Relaxed structures from a DFT study of these cases:
- a 2-atom Ru cluster on α-cristobalite SiO2(101) with 2.4 OSiMe3 and 2.4 OH per nm²
- a single Ru adatom on α-cristobalite SiO2(101) with 2.4 OSiMe3 and 2.4 OH per nm²
- a 3-atom Ru cluster on α-cristobalite SiO2(101) with 2.4 OSiMe3 and 2.4 OH per nm²
- a 4-atom Ru cluster on α-cristobalite SiO2(101) with 2.4 OSiMe3 and 2.4 OH per nm²
- a 5-atom Ru cluster on α-cristobalite SiO2(101) with 2.4 OSiMe3 and 2.4 OH per nm²
- a 6-atom Ru cluster on α-cristobalite SiO2(101) with 2.4 OSiMe3 and 2.4 OH per nm²

They can include metastable forms and reference structures, such as a clean host or a free molecule. Learned potentials proposed many of the starting structures, and made any amorphous part.

A slab (C12H48O64RuSi36, net moment 4 μB), relaxed in r2SCAN+rVV10 with the first 40 atoms held:
161
Lattice="12.8567 0 0 -2.0524 12.6918 0 0 0 30.6" pbc="T T F"
H 7.08 2.814 2
H 3.353 5.987 2
H -0.375 9.16 2
H 8.755 12.333 2
H 1.73 0.184 2.474
H 10.859 3.357 2.474
H 7.132 6.53 2.474
H 3.405 9.703 2.474
O 5.86 1.102 3.332
O 2.133 4.275 3.332
O 11.262 7.448 3.332
O 7.535 10.621 3.332
Si 6.589 2.542 3.355
Si 2.862 5.715 3.355
Si -0.866 8.888 3.355
Si 8.264 12.061 3.355
Si 2.254 0.294 3.843
O 9.266 0.518 3.774
Si 11.383 3.467 3.843
O 5.539 3.691 3.774
Si 7.656 6.64 3.843
O 1.812 6.864 3.774
Si 3.929 9.813 3.843
O 10.942 10.037 3.774
O 0 2.816 3.898
O 9.129 5.989 3.898
O 5.402 9.162 3.898
O 1.675 12.335 3.898
Si 5.232 0.017 4.345
O 2.383 1.84 4.29
Si 1.505 3.19 4.345
O 11.512 5.013 4.29
Si 10.634 6.363 4.345
O 7.785 8.186 4.29
Si 6.907 9.536 4.345
O 4.058 11.358 4.29
O 7.806 2.577 4.414
O 4.078 5.75 4.414
O 0.351 8.923 4.414
O 9.48 12.096 4.414
Si 9.103 1.723 4.833
Si 5.376 4.89 4.846
Si 1.651 8.067 4.843
O 10.411 2.671 4.868
O 6.68 5.844 4.867
O 2.955 9.021 4.866
Si 10.776 11.236 4.853
O -0.773 12.188 4.868
O 5.296 0.656 5.827
O 1.532 3.806 5.846
O 10.685 6.998 5.829
O 6.912 10.135 5.859
O 8.874 1.124 6.307
O 5.17 4.268 6.32
O 1.464 7.479 6.332
O 10.56 10.652 6.343
O 9.515 5.125 7.213
O 2.049 11.47 7.189
Si 4.792 0.24 7.297
O 0.413 1.94 7.292
Si 1.081 3.412 7.347
Si 10.199 6.589 7.313
O 5.801 8.281 7.335
Si 6.468 9.748 7.37
O 11.053 0.566 7.695
Si 9.574 1.2 7.754
O 3.686 1.292 7.813
O 7.343 3.715 7.756
Si 5.846 4.324 7.787
O 3.608 6.946 7.819
Si 2.119 7.555 7.807
O 9.106 7.654 7.834
O -0.155 10.118 7.789
Si -1.661 10.706 7.83
O -0.01 4.461 7.913
O 5.388 10.813 7.942
Si 1.348 10.467 8.245
O 6.019 0.266 8.342
Si 12.516 0.916 8.296
O 9.708 2.723 8.289
Si 8.838 4.087 8.255
O 5.956 5.847 8.309
O 11.448 6.617 8.332
O 2.185 9.092 8.335
O 2.344 3.461 8.354
Si 5.11 7.229 8.361
O 7.729 9.803 8.378
O -1.56 12.226 8.383
O 8.647 0.351 8.756
Si 3.591 2.549 8.831
O 4.941 3.438 8.788
O 1.195 6.682 8.787
O 10.306 9.808 8.827
Si -0.137 5.77 8.861
Si 8.971 8.892 8.872
Si 5.262 12.138 8.855
O 1.408 11.136 9.746
O 12.434 1.515 9.8
O 8.882 4.676 9.764
H 12.088 2.404 9.926
O 5.179 7.715 9.893
H 1.11 12.046 9.872
H 8.355 5.453 9.974
O 3.365 1.96 10.311
O 8.749 8.317 10.348
H 4.519 8.361 10.271
O -0.325 5.34 10.397
O 5.094 11.832 10.443
H 7.674 2.331 10.583
H 0.062 8.405 10.623
H 11.183 8.154 10.857
H 9.974 0.693 11.032
H 6.026 1.849 10.983
Ru 3.271 10.16 11.019
H 3.74 4.906 11.247
H 6.438 9.874 11.157
C 7.055 1.852 11.346
H 6.699 6.155 11.262
C -0.696 8.034 11.321
H 0.871 3.472 11.466
Si 7.66 0.132 11.72
H 5.157 3.983 11.744
Si -0.282 6.279 11.785
H 2.157 6.685 11.811
Si 8.065 8.133 11.849
C 9.516 0.153 11.861
Si 3.148 2.565 11.854
H 7.905 11.848 11.895
H 0.823 1.799 12.026
C 4.102 4.161 11.961
H 8.22 5.628 12.039
C 7.438 6.389 12.033
C 6.669 9.336 12.077
H 7.1 2.484 12.237
C 1.327 2.759 12.155
H -0.654 8.681 12.2
H 5.751 8.831 12.389
H 10.371 5.416 12.508
C 1.42 6.314 12.528
H 3.496 0.292 12.768
H 9.796 0.67 12.784
H 6.928 10.066 12.844
H 1.751 5.347 12.9
C 11.375 5.442 12.935
C 3.811 1.302 13.044
H 4.034 4.606 12.957
H 6.915 6.314 12.992
H 9.775 9.505 12.987
H 4.899 1.315 13.089
H 11.694 4.407 13.084
C 9.343 8.514 13.148
H 3.752 11.978 13.15
H 1.143 3.105 13.175
H 10.157 7.793 13.184
C 4.827 12.139 13.264
H 1.419 7.016 13.367
H 5.27 11.189 13.561
H 11.325 5.919 13.915
H 7.017 0.155 14.089
H 3.436 1.499 14.052
H 8.855 8.521 14.127

A slab (C12H48O64RuSi36, net moment 4 μB), relaxed in r2SCAN+rVV10 with the first 40 atoms held:
161
Lattice="12.8567 0 0 -2.0524 12.6918 0 0 0 30.6" pbc="T T F"
H 7.08 2.814 2
H 3.353 5.987 2
H -0.375 9.16 2
H 8.755 12.333 2
H 1.73 0.184 2.474
H 10.859 3.357 2.474
H 7.132 6.53 2.474
H 3.405 9.703 2.474
O 5.86 1.102 3.332
O 2.133 4.275 3.332
O 11.262 7.448 3.332
O 7.535 10.621 3.332
Si 6.589 2.542 3.355
Si 2.862 5.715 3.355
Si -0.866 8.888 3.355
Si 8.264 12.061 3.355
Si 2.254 0.294 3.843
O 9.266 0.518 3.774
Si 11.383 3.467 3.843
O 5.539 3.691 3.774
Si 7.656 6.64 3.843
O 1.812 6.864 3.774
Si 3.929 9.813 3.843
O 10.942 10.037 3.774
O 0 2.816 3.898
O 9.129 5.989 3.898
O 5.402 9.162 3.898
O 1.675 12.335 3.898
Si 5.232 0.017 4.345
O 2.383 1.84 4.29
Si 1.505 3.19 4.345
O 11.512 5.013 4.29
Si 10.634 6.363 4.345
O 7.785 8.186 4.29
Si 6.907 9.536 4.345
O 4.058 11.358 4.29
O 7.806 2.577 4.414
O 4.078 5.75 4.414
O 0.351 8.923 4.414
O 9.48 12.096 4.414
Si 9.107 1.72 4.841
Si 5.375 4.893 4.846
Si 1.647 8.07 4.836
O 10.408 2.677 4.866
O 6.683 5.843 4.868
O 2.958 9.015 4.867
Si 10.777 11.233 4.851
O -0.775 12.189 4.866
O 5.283 0.638 5.837
O 10.693 7.02 5.819
O 6.955 10.151 5.844
O 1.493 3.786 5.861
O 8.925 1.119 6.324
O 5.16 4.306 6.333
O 1.415 7.488 6.318
O 10.573 10.605 6.324
O 9.559 5.12 7.184
O 2.045 11.454 7.215
Si 4.797 0.218 7.319
Si 10.216 6.598 7.295
O 5.826 8.268 7.256
Si 6.485 9.742 7.333
O 0.419 1.938 7.38
Si 1.085 3.404 7.385
O 7.338 3.796 7.735
O 3.602 6.93 7.674
O 11.077 0.589 7.814
Si 9.586 1.187 7.796
Si 5.828 4.361 7.803
Si 2.121 7.558 7.764
O 9.1 7.628 7.835
O -0.128 10.04 7.778
Si -1.623 10.659 7.8
O 3.708 1.281 7.853
O 5.383 10.791 7.872
O 0.011 4.459 7.994
Si 8.84 4.109 8.216
O 6.041 0.238 8.346
O 9.656 2.726 8.316
O 2.384 3.476 8.345
O 11.463 6.636 8.315
Si 5.069 7.258 8.269
O 2.233 9.072 8.332
Si 1.362 10.438 8.279
O -1.494 12.183 8.306
Si 12.573 0.871 8.384
O 5.898 5.875 8.374
O 7.721 9.78 8.372
O 8.651 0.316 8.769
O 4.969 3.433 8.796
O 1.227 6.681 8.771
O 10.312 9.789 8.804
Si 5.274 12.083 8.844
Si 3.612 2.552 8.85
Si -0.125 5.806 8.872
Si 8.974 8.882 8.859
O 8.892 4.75 9.727
O 4.991 7.863 9.77
O 1.392 11.07 9.773
O 12.623 1.32 9.926
H 8.553 5.641 9.879
H 4.633 8.747 9.898
H 0.992 11.935 9.913
O 3.392 2.019 10.349
H 11.998 1.999 10.303
O 8.737 8.288 10.328
H 0.116 8.665 10.289
O 5.121 11.611 10.372
O -0.341 5.558 10.468
H 7.735 2.03 10.817
H 11.323 8.382 10.837
H 6.012 1.654 10.974
Ru 10.768 3.813 11.019
H 2.455 6.839 11.129
C -0.487 8.343 11.139
H 4.117 4.922 11.255
H 9.868 0.006 11.379
H 1.065 3.761 11.385
C 6.985 1.559 11.46
H 6.365 9.739 11.463
Si 0.044 6.657 11.704
H 5.408 3.85 11.792
H 7.323 5.907 11.838
Si 5.392 12.473 11.783
Si 3.242 2.671 11.876
Si 8.259 8.194 11.916
H -0.336 9.082 11.93
C 4.376 4.15 11.982
C 1.871 6.681 12.037
H 5.797 8.172 12.031
H 0.854 2.19 12.142
C 1.46 3.098 12.156
H 9.063 5.814 12.155
C 6.57 8.929 12.162
C 7.197 12.425 12.238
H 6.964 2.129 12.392
C 8.154 6.389 12.363
H 2.22 5.766 12.513
H 9.707 10.095 12.566
H 7.529 11.455 12.608
H 2.089 7.511 12.715
H 3.278 11.616 12.714
H 3.209 0.426 12.895
H 9.449 0.476 13.016
H 4.336 4.606 12.975
C 9.496 9.102 12.971
H 4.794 1.172 13.12
C 3.723 1.366 13.107
H 1.321 3.58 13.127
H 10.918 6.141 13.138
H 10.444 8.572 13.058
C 4.314 11.654 13.057
C -0.853 6.087 13.23
H 6.493 9.328 13.176
H 4.643 10.628 13.227
H 7.947 6.291 13.433
H -0.591 5.057 13.483
H 9.094 9.233 13.979
H 4.335 12.179 14.015
H 3.428 1.68 14.112
H -0.562 6.721 14.074

A slab (C12H48O64RuSi36, net moment 2 μB), relaxed in r2SCAN+rVV10 with the first 40 atoms held:
161
Lattice="12.8567 0 0 -2.0524 12.6918 0 0 0 30.6" pbc="T T F"
H 7.08 2.814 2
H 3.353 5.987 2
H -0.375 9.16 2
H 8.755 12.333 2
H 1.73 0.184 2.474
H 10.859 3.357 2.474
H 7.132 6.53 2.474
H 3.405 9.703 2.474
O 5.86 1.102 3.332
O 2.133 4.275 3.332
O 11.262 7.448 3.332
O 7.535 10.621 3.332
Si 6.589 2.542 3.355
Si 2.862 5.715 3.355
Si -0.866 8.888 3.355
Si 8.264 12.061 3.355
Si 2.254 0.294 3.843
O 9.266 0.518 3.774
Si 11.383 3.467 3.843
O 5.539 3.691 3.774
Si 7.656 6.64 3.843
O 1.812 6.864 3.774
Si 3.929 9.813 3.843
O 10.942 10.037 3.774
O 0 2.816 3.898
O 9.129 5.989 3.898
O 5.402 9.162 3.898
O 1.675 12.335 3.898
Si 5.232 0.017 4.345
O 2.383 1.84 4.29
Si 1.505 3.19 4.345
O 11.512 5.013 4.29
Si 10.634 6.363 4.345
O 7.785 8.186 4.29
Si 6.907 9.536 4.345
O 4.058 11.358 4.29
O 7.806 2.577 4.414
O 4.078 5.75 4.414
O 0.351 8.923 4.414
O 9.48 12.096 4.414
Si 9.104 1.723 4.834
Si 5.377 4.892 4.847
Si 1.648 8.07 4.838
O 10.41 2.671 4.865
O 6.681 5.845 4.864
O 2.957 9.015 4.865
Si 10.778 11.235 4.855
O -0.774 12.191 4.864
O 5.281 0.633 5.836
O 1.522 3.802 5.849
O 10.68 7.001 5.827
O 6.93 10.143 5.849
O 8.882 1.121 6.308
O 5.183 4.297 6.334
O 1.422 7.49 6.322
O 10.589 10.646 6.347
O 9.592 5.087 7.221
O 2.115 11.41 7.24
Si 4.83 0.191 7.318
O 0.475 1.895 7.297
Si 10.242 6.566 7.316
O 5.872 8.232 7.292
Si 6.503 9.718 7.348
Si 1.116 3.376 7.356
O 11.09 0.574 7.664
Si 9.597 1.169 7.75
O 7.37 3.771 7.745
O 3.624 6.936 7.661
Si 5.858 4.327 7.802
Si 2.129 7.527 7.768
O -0.114 10.102 7.797
Si -1.621 10.678 7.832
O 3.722 1.225 7.868
O 9.139 7.598 7.88
O 5.392 10.737 7.935
O 0.015 4.386 7.977
O 6.096 0.243 8.315
Si 12.546 0.89 8.296
O 9.688 2.682 8.318
O 2.404 3.432 8.329
Si 8.872 4.075 8.261
O 11.522 6.602 8.294
Si 5.087 7.223 8.285
O 7.766 9.781 8.346
Si 1.388 10.424 8.305
O 5.904 5.836 8.393
O 2.209 9.03 8.373
O -1.551 12.192 8.406
O 8.715 0.258 8.738
Si 3.632 2.513 8.842
O 4.992 3.385 8.78
O 1.27 6.601 8.759
O 10.341 9.765 8.815
Si 5.306 12.076 8.84
Si -0.093 5.74 8.862
Si 8.996 8.872 8.874
O 12.446 1.503 9.794
O 8.925 4.667 9.767
O 4.996 7.811 9.796
O 1.437 11.056 9.798
H 12.102 2.395 9.894
H 4.506 8.628 9.928
H 1.064 11.932 9.938
H 8.446 5.477 9.966
O 3.397 1.987 10.34
O -0.306 5.397 10.418
O 8.712 8.327 10.35
O 5.139 11.716 10.402
H 0.039 8.486 10.469
H 7.842 2.181 10.588
H 11.195 8.205 10.834
H 6.159 1.81 10.967
H 7.882 11.86 11.125
H 3.898 4.938 11.199
C -0.652 8.128 11.237
C 7.184 1.739 11.339
H 6.874 6.12 11.335
H 6.105 9.612 11.295
H 0.949 3.596 11.436
H 2.261 6.776 11.544
H 10.02 0.811 11.748
H 5.267 3.964 11.728
Si -0.175 6.403 11.749
Si 5.591 12.662 11.698
Si 3.201 2.637 11.862
C 4.22 4.197 11.935
Si 8.093 8.208 11.883
C 7.468 12.544 11.904
H 8.472 5.702 12.006
H 0.859 1.945 12.052
C 7.635 6.399 12.074
H -0.572 8.825 12.076
H 7.262 2.356 12.238
C 1.386 2.897 12.151
C 6.502 9.143 12.193
C 1.584 6.482 12.35
H 5.736 8.475 12.603
H 10.545 5.591 12.704
Ru 8.579 10.694 12.719
H 1.937 5.54 12.764
H 3.408 0.401 12.896
H 4.172 4.669 12.919
C 11.582 5.642 13.041
H 10.286 8 13.016
H 6.634 9.935 12.967
H 3.634 11.872 12.952
H 7.689 12.285 13.011
H 4.909 1.316 13.081
C 3.822 1.393 13.093
H 7.175 6.251 13.056
H 1.66 7.242 13.133
H 1.206 3.281 13.159
H 11.912 4.62 13.245
C 9.38 8.576 13.207
C 4.69 12.016 13.188
H 9.891 9.622 13.341
H 5.085 11.064 13.535
H 6.807 0.033 14.018
H 11.608 6.196 13.982
H 3.521 1.68 14.104
H 8.989 8.277 14.184

A slab (C12H48O64RuSi36), relaxed in r2SCAN+rVV10 with the first 40 atoms held:
161
Lattice="12.8567 0 0 -2.0524 12.6918 0 0 0 30.6" pbc="T T F"
H 7.08 2.814 2
H 3.353 5.987 2
H -0.375 9.16 2
H 8.755 12.333 2
H 1.73 0.184 2.474
H 10.859 3.357 2.474
H 7.132 6.53 2.474
H 3.405 9.703 2.474
O 5.86 1.102 3.332
O 2.133 4.275 3.332
O 11.262 7.448 3.332
O 7.535 10.621 3.332
Si 6.589 2.542 3.355
Si 2.862 5.715 3.355
Si -0.866 8.888 3.355
Si 8.264 12.061 3.355
Si 2.254 0.294 3.843
O 9.266 0.518 3.774
Si 11.383 3.467 3.843
O 5.539 3.691 3.774
Si 7.656 6.64 3.843
O 1.812 6.864 3.774
Si 3.929 9.813 3.843
O 10.942 10.037 3.774
O 0 2.816 3.898
O 9.129 5.989 3.898
O 5.402 9.162 3.898
O 1.675 12.335 3.898
Si 5.232 0.017 4.345
O 2.383 1.84 4.29
Si 1.505 3.19 4.345
O 11.512 5.013 4.29
Si 10.634 6.363 4.345
O 7.785 8.186 4.29
Si 6.907 9.536 4.345
O 4.058 11.358 4.29
O 7.806 2.577 4.414
O 4.078 5.75 4.414
O 0.351 8.923 4.414
O 9.48 12.096 4.414
Si 9.103 1.724 4.834
Si 1.645 8.068 4.841
O 10.411 2.671 4.867
Si 5.379 4.889 4.854
O 6.681 5.845 4.865
O 2.957 9.012 4.867
Si 10.777 11.236 4.854
O -0.774 12.189 4.865
O 5.289 0.628 5.837
O 1.548 3.804 5.844
O 10.654 6.992 5.834
O 6.948 10.157 5.845
O 8.86 1.144 6.313
O 5.22 4.28 6.344
O 1.386 7.498 6.325
O 10.574 10.646 6.342
O 5.803 8.257 7.206
Si 4.809 0.213 7.319
O 0.431 1.91 7.258
Si 1.087 3.385 7.334
O 9.547 5.09 7.263
Si 10.205 6.573 7.322
Si 6.473 9.723 7.329
O 2.057 11.448 7.25
O 11.057 0.581 7.659
O 3.564 6.948 7.667
Si 9.562 1.166 7.76
O 3.721 1.29 7.826
Si 5.821 4.364 7.845
Si 2.075 7.551 7.781
O -0.15 10.107 7.817
Si -1.655 10.691 7.835
O 7.336 3.802 7.919
O -0.02 4.43 7.881
O 9.1 7.59 7.908
O 5.358 10.749 7.896
Si 5.033 7.283 8.244
O 6.058 0.239 8.339
Si 12.518 0.908 8.273
Si 8.869 4.079 8.329
O 11.472 6.612 8.316
Si 1.349 10.451 8.318
O 9.65 2.671 8.364
O 2.331 3.434 8.361
O 5.85 5.897 8.358
O 2.172 9.057 8.37
O 7.704 9.738 8.37
O -1.579 12.212 8.391
O 8.678 0.249 8.73
Si 3.585 2.534 8.85
O 4.911 3.461 8.821
Si -0.13 5.733 8.834
O 1.209 6.634 8.78
O 10.293 9.787 8.809
Si 5.274 12.061 8.843
Si 8.963 8.872 8.905
O 4.978 7.931 9.73
O 12.431 1.538 9.763
O 9.042 4.743 9.821
H 9.114 5.723 9.835
H 4.546 8.784 9.842
O 1.399 11.078 9.813
H 12.065 2.422 9.87
H 1.113 11.989 9.943
O 3.344 1.932 10.319
O -0.359 5.272 10.354
O 8.767 8.37 10.407
O 5.129 11.664 10.393
H 6.58 6.045 10.46
H 7.578 2.106 10.551
H -0.168 8.37 10.81
H 10.963 7.997 10.942
H 5.963 1.663 11.094
H 9.911 0.809 11.255
C 7.018 1.651 11.373
C -0.932 7.896 11.436
H 6.318 9.541 11.416
H 7.91 11.752 11.446
H 0.848 3.362 11.522
H 3.722 4.773 11.476
C 6.923 6.186 11.48
Si 5.589 12.613 11.699
Si -0.444 6.14 11.778
Si 8.004 7.721 11.751
C 7.451 12.665 11.829
Si 3.103 2.407 11.898
H 7.26 5.12 11.86
H 1.963 6.672 11.876
H 0.754 1.676 12.027
H 5.12 3.814 11.956
Ru 8.984 5.502 11.994
H 6.06 6.31 12.14
H 7.156 2.296 12.245
C 1.282 2.617 12.19
C 4.059 3.983 12.152
C 6.864 9.116 12.26
H 10.418 4.505 12.366
H -0.971 8.467 12.368
C 1.245 6.217 12.564
H 3.334 0.072 12.679
H 7.433 9.918 12.736
C 11.294 5.097 12.841
H 9.821 0.096 12.868
H 1.63 5.244 12.861
C 3.724 1.043 12.996
H 4.811 0.983 13.007
H 6.135 8.752 12.989
H 3.764 11.581 13.007
H 11.884 4.195 13.054
H 1.105 2.933 13.222
H 3.962 4.359 13.173
C 4.804 11.85 13.202
C 8.924 7.227 13.325
H 1.206 6.85 13.455
H 9.915 7.623 13.545
H 5.334 10.945 13.498
H 8.913 5.983 13.6
H 11.044 5.524 13.81
H 3.391 1.21 14.024
H 4.822 12.543 14.046
H 8.262 7.443 14.174

A slab (C12H48O64RuSi36), relaxed in r2SCAN+rVV10 with the first 40 atoms held:
161
Lattice="12.8567 0 0 -2.0524 12.6918 0 0 0 30.6" pbc="T T F"
H 7.08 2.814 2
H 3.353 5.987 2
H -0.375 9.16 2
H 8.755 12.333 2
H 1.73 0.184 2.474
H 10.859 3.357 2.474
H 7.132 6.53 2.474
H 3.405 9.703 2.474
O 5.86 1.102 3.332
O 2.133 4.275 3.332
O 11.262 7.448 3.332
O 7.535 10.621 3.332
Si 6.589 2.542 3.355
Si 2.862 5.715 3.355
Si -0.866 8.888 3.355
Si 8.264 12.061 3.355
Si 2.254 0.294 3.843
O 9.266 0.518 3.774
Si 11.383 3.467 3.843
O 5.539 3.691 3.774
Si 7.656 6.64 3.843
O 1.812 6.864 3.774
Si 3.929 9.813 3.843
O 10.942 10.037 3.774
O 0 2.816 3.898
O 9.129 5.989 3.898
O 5.402 9.162 3.898
O 1.675 12.335 3.898
Si 5.232 0.017 4.345
O 2.383 1.84 4.29
Si 1.505 3.19 4.345
O 11.512 5.013 4.29
Si 10.634 6.363 4.345
O 7.785 8.186 4.29
Si 6.907 9.536 4.345
O 4.058 11.358 4.29
O 7.806 2.577 4.414
O 4.078 5.75 4.414
O 0.351 8.923 4.414
O 9.48 12.096 4.414
Si 9.103 1.719 4.845
Si 5.376 4.893 4.848
Si 1.648 8.07 4.837
O 10.41 2.67 4.867
O 6.683 5.843 4.866
O 2.958 9.015 4.866
Si 10.777 11.236 4.855
O -0.773 12.188 4.865
O 5.26 0.648 5.825
O 1.537 3.809 5.846
O 10.662 6.988 5.836
O 6.975 10.137 5.848
O 8.884 1.123 6.327
O 5.167 4.316 6.341
O 1.411 7.498 6.322
O 10.574 10.656 6.349
O 0.395 1.914 7.224
O 2.062 11.435 7.236
Si 4.779 0.216 7.299
Si 1.071 3.38 7.333
O 9.536 5.104 7.254
Si 10.206 6.576 7.329
O 5.837 8.25 7.255
Si 6.486 9.73 7.332
O 3.596 6.958 7.686
O 11.036 0.579 7.771
Si 9.537 1.173 7.802
O 3.67 1.261 7.825
O 7.317 3.784 7.789
Si 5.811 4.356 7.822
Si 2.101 7.549 7.776
O -0.152 10.112 7.823
Si -1.651 10.71 7.84
O 5.366 10.788 7.818
O -0.029 4.414 7.918
O 9.12 7.631 7.89
O 6.044 0.283 8.29
Si 12.528 0.929 8.291
Si 8.821 4.09 8.298
O 11.48 6.611 8.319
Si 5.065 7.265 8.282
Si 1.352 10.45 8.315
O 9.629 2.693 8.355
O 2.315 3.411 8.364
O 5.867 5.868 8.412
O 2.172 9.054 8.376
O 7.699 9.763 8.4
O -1.565 12.232 8.392
O 8.631 0.268 8.781
Si 3.579 2.517 8.838
O 4.913 3.429 8.786
Si -0.121 5.74 8.842
O 1.233 6.616 8.753
O 10.289 9.825 8.83
Si 5.224 12.067 8.804
Si 8.97 8.892 8.902
O 12.545 1.6 9.768
O 8.876 4.692 9.802
O 4.996 7.91 9.773
O 1.403 11.091 9.804
H 12.165 2.478 9.877
H 4.576 8.774 9.858
H 1.119 12.004 9.924
H 8.442 5.534 9.968
O 3.386 1.939 10.326
O 4.917 11.559 10.29
O -0.302 5.349 10.393
O 8.77 8.336 10.393
H 8.946 12.158 10.393
H 0.086 8.436 10.464
H 11.247 8.163 10.865
H 7.079 11.082 10.952
H 6.476 1.577 11.233
H 8.238 1.68 11.198
C -0.592 8.077 11.243
H 4.057 4.828 11.273
H 6.857 6.148 11.449
H 2.317 6.711 11.423
H 1.018 3.577 11.474
C 8.96 12.002 11.469
H 6.001 9.084 11.621
C 7.391 1.262 11.748
Si -0.108 6.344 11.726
H 5.371 3.772 11.79
H 9.899 11.516 11.765
Si 5.426 12.077 11.805
Si 3.243 2.546 11.871
Si 8.237 8.139 11.949
H 10.918 0.295 11.979
C 4.333 4.053 11.991
H 0.884 1.936 12.098
H 8.436 5.623 12.076
H -0.485 8.758 12.091
C 1.442 2.871 12.189
C 7.655 6.38 12.163
C 1.674 6.421 12.258
C 6.832 9.278 12.303
Ru 7.428 11.191 12.429
H 3.135 11.522 12.504
H 7.392 1.7 12.748
H 2.046 5.483 12.664
H 10.646 5.525 12.753
H 3.305 0.295 12.9
C 4.121 11.325 12.932
H 4.888 1.072 13.009
H 4.295 4.499 12.988
C 11.696 5.561 13.046
H 1.781 7.188 13.031
H 10.021 9.524 12.995
H 4.244 10.242 12.988
C 3.815 1.247 13.069
H 1.288 3.264 13.197
H 12.027 4.531 13.2
H 7.216 6.279 13.16
H 10.394 7.817 13.192
C 9.583 8.54 13.178
H 6.477 9.109 13.341
H 4.147 11.727 13.946
H 11.77 6.082 14.004
H 3.585 1.564 14.09
H 9.135 8.551 14.178

A slab (C12H48O64RuSi36, net moment 2 μB), relaxed in PBEsol with the first 40 atoms held:
161
Lattice="12.8567 0 0 -2.0524 12.6918 0 0 0 30.6" pbc="T T F"
H 7.08 2.814 2
H 3.353 5.987 2
H -0.375 9.16 2
H 8.755 12.333 2
H 1.73 0.184 2.474
H 10.859 3.357 2.474
H 7.132 6.53 2.474
H 3.405 9.703 2.474
O 5.86 1.102 3.332
O 2.133 4.275 3.332
O 11.262 7.448 3.332
O 7.535 10.621 3.332
Si 6.589 2.542 3.355
Si 2.862 5.715 3.355
Si -0.866 8.888 3.355
Si 8.264 12.061 3.355
Si 2.254 0.294 3.843
O 9.266 0.518 3.774
Si 11.383 3.467 3.843
O 5.539 3.691 3.774
Si 7.656 6.64 3.843
O 1.812 6.864 3.774
Si 3.929 9.813 3.843
O 10.942 10.037 3.774
O 0 2.816 3.898
O 9.129 5.989 3.898
O 5.402 9.162 3.898
O 1.675 12.335 3.898
Si 5.232 0.017 4.345
O 2.383 1.84 4.29
Si 1.505 3.19 4.345
O 11.512 5.013 4.29
Si 10.634 6.363 4.345
O 7.785 8.186 4.29
Si 6.907 9.536 4.345
O 4.058 11.358 4.29
O 7.806 2.577 4.414
O 4.078 5.75 4.414
O 0.351 8.923 4.414
O 9.48 12.096 4.414
Si 9.105 1.72 4.847
Si 1.651 8.069 4.849
O 10.415 2.672 4.884
Si 5.379 4.891 4.861
O 6.688 5.846 4.882
O 2.964 9.017 4.883
Si 10.78 11.234 4.867
O -0.768 12.192 4.881
O 5.291 0.634 5.846
O 10.665 6.987 5.848
O 1.523 3.803 5.86
O 6.948 10.142 5.857
O 8.869 1.109 6.325
O 1.416 7.499 6.344
O 5.18 4.304 6.362
O 10.59 10.647 6.368
Si 4.852 0.188 7.341
O 0.47 1.894 7.311
O 9.605 5.082 7.297
O 5.919 8.211 7.306
O 2.139 11.4 7.256
Si 1.121 3.376 7.376
Si 10.256 6.567 7.361
Si 6.533 9.71 7.366
O 11.094 0.543 7.661
O 3.645 6.949 7.654
Si 9.6 1.15 7.769
O 7.371 3.765 7.773
Si 5.857 4.332 7.839
Si 2.144 7.537 7.789
O -0.096 10.1 7.806
O 3.736 1.217 7.905
Si -1.605 10.688 7.855
O 5.4 10.723 7.941
O 0.02 4.387 8.015
O 9.156 7.596 7.959
O 6.12 0.242 8.348
Si 12.541 0.889 8.319
O 9.707 2.664 8.342
Si 8.872 4.055 8.321
O 11.556 6.625 8.325
Si 5.099 7.236 8.315
Si 1.401 10.433 8.339
O 2.413 3.431 8.355
O 2.228 9.035 8.424
O 7.795 9.798 8.375
O -1.526 12.203 8.441
O 5.906 5.837 8.457
O 8.734 0.242 8.788
O 4.998 3.388 8.836
O 1.31 6.596 8.798
Si 3.636 2.507 8.889
Si -0.067 5.747 8.907
Si 9.019 8.89 8.939
O 10.376 9.777 8.865
Si 5.323 12.051 8.875
O 12.412 1.502 9.823
O 4.976 7.858 9.818
O 1.44 11.073 9.836
H 12.044 2.399 9.898
O 8.917 4.574 9.858
H 4.445 8.67 9.895
H 1.112 11.983 9.945
H 8.406 5.361 10.113
O 3.385 1.967 10.387
O 8.742 8.412 10.446
O 5.137 11.642 10.43
O -0.279 5.41 10.473
H 0.213 8.522 10.578
H 7.876 2.096 10.822
H 11.344 8.271 10.924
H 6.167 1.741 11.172
C -0.5 8.157 11.336
H 7.812 11.595 11.328
C 7.196 1.619 11.545
H 0.96 3.623 11.518
H 7.082 6.085 11.478
H 2.39 6.685 11.527
H 4.043 4.759 11.643
H 5.997 9.34 11.611
Si -0.062 6.41 11.813
Si 5.552 12.513 11.8
H 10.016 0.582 11.937
H 0.723 1.927 12
Si 3.124 2.457 11.968
H 8.778 5.743 11.998
Si 8.222 8.229 12.021
C 7.414 12.332 12.088
C 1.319 2.833 12.195
H 5.295 3.623 12.197
C 7.897 6.382 12.165
H -0.404 8.834 12.202
C 4.239 3.911 12.318
C 1.719 6.414 12.358
H 7.285 2.172 12.494
C 6.575 9.008 12.485
H 3.049 0.101 12.754
H 2.042 5.444 12.761
H 10.66 5.679 12.879
Ru 8.496 10.551 12.95
H 3.52 11.654 12.905
H 4.649 0.827 13.064
C 3.568 1.022 13.065
H 10.513 8.168 13.062
H 5.968 8.287 13.063
H 1.129 3.154 13.233
C 11.725 5.684 13.155
H 7.531 6.164 13.182
H 1.85 7.17 13.15
H 6.671 9.897 13.199
C 4.571 11.783 13.204
H 7.535 12.066 13.229
H 12.027 4.642 13.345
H 4.104 4.271 13.352
C 9.536 8.578 13.357
H 4.951 10.797 13.507
H 9.88 9.652 13.709
H 3.267 1.237 14.103
H 11.831 6.245 14.097
H 4.599 12.443 14.086
H 9.189 8.051 14.264
